Calculated properties

Crystal & Symmetry & Theory & Electron effective mass m* [mₑ] \\
\hline
TaSe$_2$H & R3m & SCAN & 0.56 \\